When atomic Cl adsorbed on Si-terminated TaSi2(10-12) precovered with 15.7 F per nm² (1.53 nm² cell) is calculated with rev-vdW-DF2 (remark: the surface itself rearranges; the layer rearranges into a lower form than its reference; the search may have missed a lower arrangement of the layer; may include a further rebuilding of the surface), the shortest Cl–Si bond length between adsorbate and surface is 2.10 Å.